Calculations on Sr2CdPAs [Cmc21] with r²SCAN yield a hole mass (harmonic mean over directions) of 0.351 m_e. With r²SCAN, we obtain for CdZn$_{4}$O$_{5}$ [No. 82] a hole mass (harmonic mean over directions) of 0.402 m_e. With rVV10, we obtain for a sheet of ThNAt [P4/nmm] (3 layers) a hole mass (harmonic mean over directions) of 0.337 m_e. With mBJ, we obtain for BaSr$_{3}$Mg$_{2}$Si$_{4}$O$_{14}$ [No. 8] (remark: doubtful) a hole mass (harmonic mean over directions) of 4.359 m_e. With N12, we obtain for AuAsO$_{4}$ [No. 15] (remark: doubtful: it relaxed to a cell whose proportions differ from the given one's by over 8%) a hole mass (harmonic mean over directions) of 2.261 m_e, a shear modulus (Hill average) of 13.78 GPa, a Young's modulus (Hill average) of 35.21 GPa, a Poisson's ratio (Hill average) of 0.278, a longitudinal speed of sound in a polycrystal of 2.800 km/s and a transverse speed of sound in a polycrystal of 1.553 km/s. Calculations on an atomically thin sheet of InGaSTe [No. 160] (2-layer-thick film) with r2SCAN+D3(BJ)-ATM+SOC yield a hole mass (harmonic mean over directions) of 0.186 m_e. Calculations on Na$_{6}$TeSeH$_{2}$ [No. 225] with GGA-PBEsol yield a hole mass (harmonic mean over directions) of 0.930 m_e, a shear modulus (Hill average) of 20.62 GPa, a Young's modulus (Hill average) of 49.36 GPa, a highest zone-centre vibration of the computed cell of 806.4 cm⁻¹, an energy of mixing from Na3TeH and Na3SeH in the Pm-3m structure of 6.828 meV/atom and a Poisson's ratio (Hill average) of 0.197. With r²SCAN, we obtain for Lu5Sc3C6 [P1] a hole mass (harmonic mean over directions) of 0.205 m_e, a shear modulus (Hill average) of 50.74 GPa, a Young's modulus (Hill average) of 131.1 GPa, an energy of mixing from Sc4C3 and Lu4C3 in the I-43d structure of 10.99 meV/atom, a Poisson's ratio (Hill average) of 0.292 and a longitudinal speed of sound in a polycrystal of 4.465 km/s. With r²SCAN, we obtain for Mg$_{4}$Cd$_{5}$HgTe$_{10}$ [No. 21] a hole mass (harmonic mean over directions) of 0.312 m_e and an energy of mixing from Mg2Cd3Te5 and Mg2Hg3Te5 in the I-4m2 structure of 0.966 meV/atom. With AM05, we obtain for CsIF$_{6}$ [No. 148] (remark: doubtful) a hole mass (harmonic mean over directions) of 4.375 m_e. With vdW-DF2, we obtain for Ti$_{4}$FeRu$_{3}$Al$_{8}$ [No. 215] (remark: doubtful: the gap is so narrow that the bands may be inverted) a hole mass (harmonic mean over directions) of 0.779 m_e. Calculations on WMoS$_{2}$Te$_{2}$ [No. 10] with SCAN+rVV10 yield a hole mass (harmonic mean over directions) of 0.942 m_e. Calculations on Ag$_{2}$GeS$_{2}$Se [No. 36] with r²SCAN (remark: doubtful) yield a hole mass (harmonic mean over directions) of 0.830 m_e. Calculations on Cu$_{2}$HfSe$_{2}$Te [No. 12] with r²SCAN yield a hole mass (harmonic mean over directions) of 0.276 m_e. Calculations on the indium gallium aluminum arsenide InGaAl4As6 [Cm, No. 8] with GGA-PBEsol yield a hole mass (harmonic mean over directions) of 0.177 m_e and an energy of mixing from InAl2As3 and GaAl2As3 in the Imm2 structure of 2.447 meV/atom. With r²SCAN, we obtain for B$_{4}$AsP$_{3}$ [No. 215] a hole mass (harmonic mean over directions) of 0.260 m_e, a median energy of the optical transitions of 6.306 eV and an energy of mixing from BP and BAs in the F-43m structure of 12.43 meV/atom.